Task: estimate the r2SCAN ΔSCF result for a P–vacancy defect pair (P$_{\mathrm{S}}$–V$_{\mathrm{S}}$) in 2H-MoS$_{2}$ (space group P6$_{3}$/mmc) (2H polytype, at the measured lattice, charge -1, atom: Mo with 4 S at 2.37 to 2.39 Å and 1 P at 2.40 Å, 2.4 Å from the defect) (remark: such values missed their lab check, which had only other elements).
Answer: Mo 3d core-level binding energy shift from the defect-free crystal -0.79 eV, initial-state component of the molybdenum 3d XPS chemical shift, referenced to the defect-free host -0.73 eV and final-state term of the Mo 3d CLS (referenced to the defect-free bulk) -0.06 eV

Q: What does PBEsol ΔSCF on r2SCAN geometries give for a Mo atom (bonded to 1 H at 1.89 Å, 1 O at 2.14 Å and 6 Mo at 2.61 to 3.21 Å; bonded to the added H; in the electrode's outer plane) at interstitial H (1.1 Å outside the electrode's outer plane) in a stack of Mo(110)/a-Al$_{2}$O$_{3}$/Mo(110) MIM structure with 6.2 added oxygen atoms per nm² (remark: atoms' shifts narrowly missed their lab check; one small model of the interface; the stack has a lower, rebuilt form)?
A: The ΔE$_{B}$(Mo 3d) relative to the same atom in the defect-free system is 0.10 eV, the initial-state part of the defect-induced Mo 3d BE shift (same atom, with vs. without the defect) is 0.07 eV and the screening part of the defect-induced Mo 3d core-level shift (same atom, with vs. without the defect) is 0.03 eV.